First-principles data

| Formula | Space group | Theory | Remark | Energy relative to the P21/c structure [meV/atom] |
|---|---|---|---|---|
| fluorite hafnium oxide | - | PW91 | - | 86.47 |
| tetragonal WO3 | P4/ncc | r2SCAN | - | 3.65 |
| tetragonal zirconium diselenide | I4$_1$/amd, no. 141 | MACE-MPA-0 (machine-learned potential) | doubtful: it includes the strain energy of another functional's geometry | 20.06 |